r2SCAN run on LaNi2Sn2 (001) surface [I4/mmm], top layer La, then Sn finished: vacuum work function = 2.12 eV
r2SCAN run on ZrNiBi [F-43m], (110) surface, ending in ZrNiBi over ZrNiBi finished: vacuum work function = 4.06 eV
r2SCAN run on Cr2GaC [P63/mmc], (0001) surface, ending in Cr over C finished: vacuum work function = 4.09 eV
r2SCAN run on Y2Mg17 (01-12) surface [R-3m], top layer 3 Mg, then 3 Mg and 3 Mg finished: vacuum work function = 3.50 eV
r2SCAN run on Ca5InAl2 (101) surface [I4/mcm], top layer Al, then Ca and Ca finished: vacuum work function = 3.26 eV
r2SCAN run on LaCoGe3 (001) surface [I4mm], top layer Ge, then La finished: vacuum work function = 4.47 eV
r2SCAN run on AuSn4 [I41/a], (001) surface, ending in half a plane of Au over 2 Sn finished: vacuum work function = 4.16 eV
r2SCAN run on Zr4Al3C6 (10-10) surface [P63/mmc], top layer Zr4C2, then Zr2Al3C5 finished: vacuum work function = 3.69 eV